1. Cu2WO5 in C2/m: PBEsol (remark: doubtful: the moment doesn't fit the electron count, so bands are partly filled on this k-mesh) DOS within ~0.4 eV of E<sub>F</sub> 0.309 states/eV per atom, spin polarization ratio near the Fermi energy -21.90 %, maximum site-projected spin moment 0.440 Bohr magnetons
2. CrFe<sub>4</sub>Ir in No. 216: SCAN+rVV10 DOS within ~0.4 eV of E<sub>F</sub> 0.883 states/eV per atom, spin polarization ratio near the Fermi energy 29.86 %, maximum site-projected spin moment 3.160 Bohr magnetons
3. HfZrCN in No. 156, point defect Ta<sub>Hf</sub> (next to 6 C), 1 in every 8 substituted: HSE06 DOS within ~0.4 eV of E<sub>F</sub> 0.218 states/eV per atom
4. Fe3Co5 in P3m1, Au substituting for Co (site 1 of 5), 5% Au: PBEsol (remark: doubtful) DOS within ~0.4 eV of E<sub>F</sub> 1.325 states/eV per atom, spin polarization ratio near the Fermi energy -11.32 %, total spin magnetic moment of the cell 38.3 Bohr magnetons, maximum site-projected spin moment 2.252 Bohr magnetons
5. NiCu2Al in I-4m2, neutral Al-on-Ni antisite, 32-atom cell: rVV10 DOS within ~0.4 eV of E<sub>F</sub> 0.399 states/eV per atom
6. Sc<sub>4</sub>P<sub>3</sub>Te in No. 194: LAK DOS within ~0.4 eV of E<sub>F</sub> 0.267 states/eV per atom
7. Mo<sub>7</sub>W<sub>2</sub>Ir<sub>3</sub>Pt<sub>3</sub>Al<sub>9</sub> in No. 1: r2SCAN DOS within ~0.4 eV of E<sub>F</sub> 0.720 states/eV per atom, formation energy referenced to the P3 phases of Mo<sub>3</sub>IrPtAl<sub>3</sub> and W<sub>3</sub>IrPtAl<sub>3</sub> 0.302 meV atom⁻¹
8. NiAs-type AlP in P63/mmc, Nb substituting for Al, 1 in 24: PBEsol DOS within ~0.4 eV of E<sub>F</sub> 0.234 states/eV per atom
9. InGeGaTe3 in P3m1, neutral Te interstitial, 24-atom cell: HSE06 DOS within ~0.4 eV of E<sub>F</sub> 0.306 states/eV per atom
10. Zn<sub>3</sub>GeSb<sub>4</sub> in No. 121, point defect Va<sub>Zn</sub> (q = 0) (site 2 of 2), simulation box of 32 atoms: PBEsol DOS within ~0.4 eV of E<sub>F</sub> 0.447 states/eV per atom
11. Fe<sub>2</sub>CoNi<sub>5</sub> in No. 55, point defect Co<sub>Ni</sub> (q = 0) (site 3 of 3), simulation box of 32 atoms: vdW-DF-cx DOS within ~0.4 eV of E<sub>F</sub> 0.836 states/eV per atom, spin polarization ratio near the Fermi energy -50.20 %, total spin magnetic moment of the cell 41.74 Bohr magnetons, maximum site-projected spin moment 2.812 Bohr magnetons
12. La6CoZn2 in P-62m: r²SCAN+SOC DOS within ~0.4 eV of E<sub>F</sub> 1.150 states/eV per atom